Calculated properties

InGaZnO<sub>4</sub> (amorphous, low density, 4.75 g/cm³), O atom (bonded to 1 In, 1 Ga and 1 Zn; 3.91 Å from the defect) at interstitial H (charge +1; as a hydroxyl; nearest metals Zn at 2.4 Å, Ga at 2.5 Å, Zn at 2.7 Å, Zn at 3.3 Å and Zn at 3.3 Å)
functional: HSE06 on r2SCAN geometries
remark: such values missed their lab check; a learned potential made the glass; includes a lasting rearrangement of the glass
oxygen-17 quadrupolar coupling C_Q: 6.38 MHz